We ran TASK on Ti_In defect near the interface between amorphous HfO₂ and the amorphous In₂O₃ beneath it (3.0 Å deep in a-In₂O₃, measured from interface 1) (remark: one site in one model; a metastable level in HSE06; the glass itself may hold the carrier; the same calculation in HSE06 missed its lab check) and found that its +3/+2 trap level above the valence band edge of amorphous In₂O₃ is 0.84 eV and its +2/+1 trap level above the valence band edge of amorphous In₂O₃ is 0.21 eV.